Computed values

CsPbIBr2 (space group P4/mmm); DFT (r2SCAN) (remark: doubtful: the cell and its end members may not have kept one structure); enthalpy of mixing ΔH_mix from the Pm-3m end members CsPbBr3 and CsPbI3: 4.452 meV per atom
Cu (space group Fm-3m), (111) surface, 8.4 Å film; DFT (PBE); surface formation energy: 1.29 J m-2 [experiment: Cu (Fm-3m): mean surface energy = 1.725 J/m² (crystal-vapor)]
lithium lanthanum vanadium oxide (LiLaVO4) (space group P4/nmm), (100)-oriented surface, slab thickness = 3.8 Å; DFT (PBE); net magnetic moment μ: 0.14 μB/atom
ordered InBr0.5I0.5(010) surface (space group Amm2), slab thickness = 7.0 Å; DFT-LDA; CBM depth below vacuum: 3.95 eV
alpha-ThSi2-type LaSi2 (space group I41/amd); r²SCAN+SOC; DOS near EF (about ±0.4 eV): 0.434 states/eV per atom
rock-salt ScN (space group Fm-3m), (110) surface, 9.6 Å film; optB88-vdW; valence band maximum below the vacuum level: 3.74 eV
ordered Mg0.5Zn0.5Se(11-20) surface (space group R3m), slab thickness = 16.6 Å; DFT (PBEsol); CBM depth below vacuum: 4.09 eV
wurtzite MgO, point defect V_Mg×, 36 atoms/cell; hybrid DFT (HSE06); calculated largest energy gap near the Fermi level: 3.618 eV; calculated highest occupied to lowest unoccupied eigenvalue gap: 0.016 eV; total spin magnetic moment of the cell: 2 μB; maximum atom-resolved spin moment: 0.396 μB [experiment: undoped MgO (magnesia, Fm-3m): band gap = 7.8 eV]
BaMnGe (space group P4/nmm), (100) surface, 7.9 Å film; DFT (PBE) (remark: doubtful: it includes the strain energy of another functional's geometry); surface formation energy: 0.75 J m-2
ordered Hf0.2Ti0.8SSe (space group P3m1), point defect As_S (site 3 of 5), dopant: As, 6.67%; r²SCAN+D3(BJ); DOS near EF (about ±0.4 eV): 0.241 states/eV per atom
rutile-type IrO2, point defect V_Ir×, 24-atom host supercell, O-rich regime; SevenNet-l3i5 (machine-learned potential); energy of formation: 0.74 eV
Cd2HgSeTe2(11-20) surface (space group P3m1), slab thickness = 6.7 Å; DFT (PBE); calculated band gap: 1.20 eV